Calculated properties

K$_2$In$_2$I$_5$Br (P1)
functional: r2SCAN+D3(BJ)
mixing enthalpy with respect to R3 KInI$_3$ and R3 KInBr$_3$: 3.225 meV/atom